Crystal & Space group & Case & Theory & Remark & Result \\
\hline
gas-phase protolysis Ru(acac)2(CO)2 + CH3CH(CH3)OH → Ru(CH3CH(CH3)O)(acac)(CO)2 + Hacac & - & Hacac: acetylacetone (enol), acac: acetylacetonate & collision-limit rate theory on ωB97M-V//ωB97X-D3(BJ) & this method missed its lab check on rates; no saddle was found, and the real rate may be far lower & base-10 logarithm of an upper bound on the probability of reaction per collision (100 °C, high-pressure limit) -19.6; base-10 logarithm of an upper bound on the probability of reaction per collision (200 °C, high-pressure limit) -15.3; base-10 logarithm of an upper bound on the probability of reaction per collision (300 °C, high-pressure limit) -12.5; base-10 logarithm of an upper bound on the probability of reaction per collision (400 °C, high-pressure limit) -10.5 \\
cubic diamond (carbon) & - & point defect $\mathrm{Fe_{C}}$, charge +1, spin 1/2, about D2d symmetry, nucleus: C with 4 C at 1.53 to 1.54 Å, 3.91 Å from the atom with the most spin, mean of 8 alike & HSE06 hybrid DFT & - & A(¹³C) principal value (smallest in magnitude) -2.01 MHz; ¹³C hyperfine tensor eigenvalue with the second-largest absolute value -2.08 MHz; A(¹³C) principal value (largest in magnitude) -3.05 MHz; core spin-polarisation contribution to the ¹³C Fermi contact term 0.63 MHz \\
TiSi2 & Fddd & randomly placed Pt atoms on Ti sites, 11.9 per 100 lattice sites, or 36% of the Ti sites, atoms at rest, averaged over directions & PBEsol + Kubo-Greenwood & many defects may have changed form on relaxing; a cell changed shape, which a film might not allow & ρ$_0$ 217 uOhm cm; specific residual resistivity of the defects ρ$_0$/c 18 μΩ cm per % of sites \\
HfO$_2$:(Ca,Nb) in the polar Pca2₁ phase, on 6.25% and 12.5% of cation sites respectively & - & σ = 0, Hf$_{26}$Nb$_4$Ca$_2$O$_{64}$ SQS (one configuration), homogeneous P reversal through Pbcm, O anions traversing the metal planes & DFT (PBEsol) & the same calculation in r2SCAN+rVV10 missed its lab check; real films switch at far lower fields & intrinsic E$_c$ from the steepest slope of the path (forward) 17.3 MV/cm; intrinsic switching field from the maximum slope of the energy path, backward 20.7 MV/cm \\
hexagonal gallium(III) nitride & - & $\mathrm{N_{i}}$-$\mathrm{Sc_{Ga}}$, charge 0, spin 1/2, about C1 symmetry, nucleus: N with 1 N at 1.34 Å, 1 Ga at 1.84 Å and 1 Sc at 2.01 Å, part of the defect and with the most spin & PBEsol on HSE06 geometries & - & ¹⁴N isotropic hyperfine coupling constant 14.5 MHz; axial part b of the ¹⁴N hyperfine interaction (A∥ = a$_{iso}$ + 2b) 27.2 MHz; e²Qq/h (¹⁴N) -3.73 MHz; net unpaired spin inside the atomic Voronoi polyhedron 0.537 electrons \\
indium zinc oxide (amorphous, 1 In per 1 Zn) & - & O atom (bonded to 2 In and 2 Zn; 2.71 Å from the defect) at an O vacancy with one H 3.6 Å away (charge -1; as H on metal; the missing O was bonded to 1 In and 3 Zn; the metals nearest to the vacant site are In at 2.0 Å, Zn at 2.1 Å, In at 2.4 Å, In at 2.6 Å and Zn at 3.1 Å) & LAK on r²SCAN geometries & such values missed their lab check; a learned potential made the glass; it may ionize in a larger cell; metals trap two of the electrons, and in HSE06 such forms are almost never as stable as charge +1 & ¹⁷O quadrupole coupling constant (C_Q) 3.57 MHz \\
Langmuir–Hinshelwood step MoI$_4$* + H* → MoI$_3$* + HI* on the Si-terminated (10$\bar{1}$1) plane of hexagonal-phase MoSi$_2$ & - & - & harmonic transition-state theory on RPBE//rev-vdW-DF2 & the surface itself rearranges; the path's real top is probably higher; only an estimate, as no saddle converged; further bonds break past the saddle & log₁₀(k$_1$/s⁻¹), forward step, per site with θ = 1 for each adsorbed reactant, T = 200 °C 5.8; log₁₀(k$_1$/s⁻¹), forward step, per site with θ = 1 for each adsorbed reactant, T = 300 °C 7.2; log₁₀(k$_1$/s⁻¹), forward step, per site with θ = 1 for each adsorbed reactant, T = 400 °C 8.3; log10 of the reverse rate coefficient in s⁻¹ per surface site at 300 °C, for unit coverages of the reacting species 12.6 \\
a-InGaZnO (In:Ga:Zn = 1:2:1) & - & O atom (bonded to 1 In, 1 Ga and 2 Zn; 3.84 Å from the defect) at interstitial H (charge +1; as a hydroxyl; nearest metals Ga at 2.5 Å, Ga at 2.5 Å, Zn at 2.9 Å, In at 3.0 Å and In at 3.9 Å) & r2SCAN meta-GGA & not checked against measurements; a learned potential made the glass; without the cell's charged background, about 0.2 eV higher per unit of positive charge; with the core hole its sign may differ & O 1s XPS binding energy shift (initial-state approximation) referenced to the mean of all O sites in the defect-free film 0.09 eV; change in the atom's initial-state O 1s binding energy on introducing the defect 0.10 eV \\
wurtzite AlN with Mg on 25% of the cation sites and W on 8.33% of the cation sites & - & stress-free, one quasi-random Al32Mg12W4N48 cell, uniform polarization reversal through the layered hexagonal structure & r²SCAN+rVV10 & not checked against measurements; an electronic state is unsure; a structure has almost no gap, so the k-mesh may be too coarse & activation barrier for ferroelectric switching 108.3 meV per formula unit; total energy change on polarization reversal with the dopant configuration frozen 23.4 meV per formula unit \\
a single Bi adatom at a close-packed step of Mo(110) & - & - & transition-state theory on PBEsol with r²SCAN+rVV10's prefactor & the same calculation in r2SCAN+rVV10 missed its lab check on barriers; the prefactor is assumed, and may be tenfold off & rate constant k(25 °C) per path for descent of the step by the exchange mechanism 3.7e-06 s⁻¹; rate constant k(100 °C) per path for descent of the step by the exchange mechanism 0.013 s⁻¹; rate constant k(250 °C) per path for descent of the step by the exchange mechanism 130 s⁻¹; rate constant k(400 °C) per path for descent of the step by the exchange mechanism 23000 s⁻¹ \\
an O vacancy near the interface of amorphous HfO2 on amorphous In3GaZn2O8 & - & 2.8 Å into the amorphous In3GaZn2O8 from interface 2, total charge +2, reaction: H in the O vacancy + H on a nearby anion → the vacancy + H2 & HISS & one path at one site in one model; the vacancy has moved by the end; the reactants have a lower arrangement; not checked against measurements & ΔE = E$_{final}$ − E$_{initial}$ 0.56 eV \\
4H-SiC & P63mc & F on C's site next to a vacancy of C, on the quasi-cubic site of C and the quasi-cubic site of C, net spin 0 μB at charge +1 and 1 μB at charge 0, in a metastable form at charge +1 & r2SCAN meta-GGA & other motions may carry the capture; the carrier moves to other atoms on the way, and a lower barrier may exist; one vibration describes it poorly; such barriers missed their lab check, and real ones can be far lower & activation barrier for capture of an electron at charge +1, Marcus model 0.11 eV \\
alpha-germanium & - & $\mathrm{H_{i}}$-$\mathrm{V_{Ge}}$, expt. lattice, Q = 0, spin state S = 1/2, point symmetry ≈ Cs & r²SCAN on HSE06 geometries & probably depends on the cell's size; sensitive to the k-mesh & N↑ − N↓ summed over all Ge atoms 0.97 electrons; N↑ − N↓ summed over all H atoms 0.03 electrons \\
the gas-phase dissociation InCl2(hfac)⁺ → InCl2 + hfac⁺ (rearranged) & - & hfac: hexafluoroacetylacetonato & ωB97M-V//ωB97X-D3(BJ) & not checked against measurements & E$_{diss}$ at 0 K 3.96 eV \\
Si on Ga's site with added H near the interface of SiO2 on the polar faces of GaN & - & distance from interface 1 3.3 Å, within GaN, (0001) Ga-face in contact with SiO$_2$ & HISS & one site in one model; not checked against measurements & energy gain on capture of a free H atom (positive if bound) without change of the charge state 0 1.18 eV; energy gain upon attaching an isolated hydrogen atom with the electron chemical potential at the VBM of GaN 3.65 eV; binding energy relative to an isolated H atom with the Fermi level at midgap of GaN (positive = bound) 1.62 eV; E$_b$ vs. free H atom (E$_F$ = E$_c$ of GaN, > 0 if bound) 1.18 eV \\
bare β-Ga2O3(010) & - & surface Ga atom (bonded to 3 O, and to Cl of the adsorbate; 0.2 Å below the adsorbate-free surface's top heavy atom; one of 2 alike) beside reacted BCl3 (split into BCl2 (on Ga and O) and Cl (on Ga)), coverage 0.73 per nm² & r²SCAN ΔSCF on r²SCAN+rVV10 geometries & its lab check passed, but had no case like this; the surface is metastable, as it has a lower form; its calibration, in a metal, may not carry over; other products may be lower & binding energy E$_b$ of the gallium 2p3/2 level with respect to the vacuum level of the surface without adsorbates (calibrated to one measured line) 1123.20 eV \\
indium gallium oxide (amorphous, 1 In per 1 Ga) & - & In atom (bonded to 6 O; 2.97 Å from the defect) at interstitial H (charge -1; as H on metal; nearest metals Ga at 1.8 Å, In at 1.9 Å, In at 3.0 Å, In at 3.6 Å and In at 3.7 Å) & LAK on r²SCAN geometries & such values missed their lab check, which had only other elements; a learned potential made the glass; usually not the lowest form at this charge; includes a lasting rearrangement of the glass & ¹¹⁵In C_Q 246 MHz \\
the aqueous cleavage of the Si-Si bond of Si(OH)3-SiH2F (a cluster model of silicon) by HF2⁻ & - & 3 further explicit waters, etchant at 1 mol/L, associative path & ωB97M-V/SMD//B3LYP-D4 & this method missed its lab check; the change with temperature is unreliable & activation free energy at 80 °C (largest rise from the reactants or any earlier minimum) 66.2 kJ/mol; log10(k$_{Eyring}$/s⁻¹) per bond at 80 °C with 1 mol/L etchant 3.1 \\
c(4×4)β reconstruction of clean AlAs(001) & - & reaction PH2C(CH3)3(g) → PHC(CH3)3* + H* (dissociative adsorption) at the two atoms of one dimer (bare As and bare As), mid-block dimer, 1.28 nm² cell & r²SCAN+rVV10 & other bonds change too & ZPE contribution to the product energy relative to the separated reactants -0.04 eV \\
atomic F (one atom) on free-standing graphene with a single-ring hexavacancy lined by 6 O atoms in place of its rim carbons & - & transition-state structure for through-plane transport & rev-vdW-DF2 on r²SCAN+rVV10 geometries & an electronic state is unsure; the spin state depends on the k-mesh & total magnetic moment 0.57 μB \\
reaction Al(CH3)3* → Al(CH3)2* + CH3* on Ru(10-15) precovered with 2.4 Me-amd per nm² & - & 1.69 nm² cell, Me-amd: N,N'-dimethylacetamidinate & r²SCAN+rVV10//rev-vdW-DF2 & the same calculation in rev-vdW-DF2 missed its lab check on clean surfaces' barriers; the barrier may be far too high, as the path may not begin at the reactant's lowest pose; any barrier to entering the layer is left out & E$_{TS}$ relative to the gas-phase reactant -1.93 eV \\
monoclinic hafnium dioxide & - & $\mathrm{Sn_{Hf}}$-$\mathrm{C_{O}}$, O site with 3 Hf ligands, mean bond length 2.08 Å, net spin moment 1 μB when the charge is +3 and 0 μB when it is +2 & r2SCAN meta-GGA & it has rearranged away from the named sites; one charge is never the lowest (negative U); such values missed their lab check & luminescence band width at 0 K for capture of an electron by the defect with charge +3 0.58 eV \\
amorphous SiO$_2$ surface with OH at an areal density of 4.1 nm⁻² & - & Cl atom (in ClOP; bonded to P) of the adsorbed product of the step O-H* + O-POCl2* → (O)2POCl* + HCl (earlier: POCl3 binds at O-H and loses Cl as HCl), areal coverage of 0.69 per square nanometer & r²SCAN+rVV10 & one small patch, and a learned potential made the glass; the surface is metastable, as it has a lower form; the product may have lower forms & chlorine–phosphorus bond length 2.00 Å; vertical distance above the highest heavy atom of the adsorbate-free surface 1.9 Å \\
gaseous FeBr2(CO)2 & - & name: dibromodicarbonyliron & G0W0@ωB97X-D3(BJ)//ωB97X-D3(BJ) & not checked against measurements & IE of occupied level 13, numbered from the top with degenerate levels merged 13.7 eV; IE of occupied level 14, numbered from the top with degenerate levels merged 14.1 eV; IE of occupied level 15, numbered from the top with degenerate levels merged 16.1 eV; IE of occupied level 16, numbered from the top with degenerate levels merged 16.6 eV; IE of occupied level 17, numbered from the top with degenerate levels merged 17.0 eV; IE of occupied level 18, numbered from the top with degenerate levels merged 17.3 eV \\
a-InGaZnO$_4$ with 6.9 surface OH sites per nm² & - & band of the O-H stretch of OH bonded to Ga (one mode per cell) at the reacting site before the step O-H* + MoO2Cl2 → O-MoO2Cl* + HCl, simulation cell of 1.2 nm² & r²SCAN+rVV10 & such values missed their lab check in r2SCAN+rVV10; one small patch, and a learned potential made the glass & harmonic frequency ω 3814 1/cm; fundamental frequency in the Morse oscillator model 3628 1/cm; harmonic vibrational frequency upon H-to-D isotopic substitution 2776 1/cm \\
B diffusion along the coincidence interface of Cu(111) with N-terminated WC-type TaN(0001) & - & matched at 4:3 surface cells, rotated by 30°, TaN strained by -0.6% and -0.6% & RPBE & the same calculation in r2SCAN missed its lab check; an idealized interface & E$_a$ along [$\bar{1}$01], with any defect formation energy included 0.82 eV; E$_a$ along [1$\bar{2}$1], with any defect formation energy included 0.82 eV; activation energy difference relative to bulk diffusion, along the easiest direction -0.06 eV; minimum Q$_{gb}$ plus segregation energy, relative to lattice diffusion -1.14 eV \\
gas-phase abstraction pathway from AlH(CH$_3$)$_2$ + CF$_3$ to Al(CH$_3$)$_2$ + CHF$_3$ & - & - & ωB97X-D3(BJ) & - & entropy of activation at 298 K and 1 bar (doublet pathway, from separated reactants) -157.7 J/(mol K); ΔZPE‡ (doublet, relative to separated reactants) -0.8 kJ/mol \\
silicon & Fd$\bar{3}$m, #227 & Fe interstitial at the vacancy-type Frank partial, Burgers vector 1/3⟨111⟩, line along ⟨110⟩, fault plane (111), core structure: 5/7 ring, with every atom fourfold, one defect per 15.4 Å of line & r2SCAN meta-GGA & this method missed its lab check & defect–dislocation binding energy for q = +1, positive for attraction 0.46 eV; defect–dislocation binding energy for q = 0, positive for attraction 0.59 eV \\
indium gallium oxide (amorphous, 1 In per 2 Ga) & - & O atom (bonded to 1 In and 2 Ga at 1.86 to 2.18 Å), quenched sample no. 7, free of defects & r2SCAN meta-GGA & such values missed their lab check; a learned potential made the glass & ¹⁷O quadrupole coupling constant (C_Q) 5.20 MHz; η (EFG) 0.28 \\
free-standing rutile (P42/mnm) GeO$_2$(100) slab with 6 cation layers & - & 3 adsorbed H$_2$O per face in a 2×2 cell (51 Å²) & r²SCAN+rVV10 & not checked against measurements & avg. cation Bader charge, cation layer no. 1 from surface, avg. of both faces 2.51 e; avg. cation Bader charge, cation layer no. 2 from surface, avg. of both faces 2.59 e; avg. cation Bader charge, cation layer no. 3 from surface, avg. of both faces 2.59 e \\
HZO & Pc, #7 & point defect $\mathrm{Pt_{Hf}}$, polar orthorhombic phase, Hf and Zr in alternate (001) planes, charge -1, spin 1/2, about C1 symmetry, nucleus: Zr with 7 O at 2.03 to 2.28 Å, 3.22 Å from the atom with the most spin & r²SCAN on HSE06 geometries & - & net unpaired spin inside the atomic Voronoi polyhedron -0.002 electrons \\
CO adsorbed on bare TiC(100) & - & coverage 0.82 per nm², intact & vdW-DF2 & - & minimum C_ads–C_surf bond length 1.31 Å \\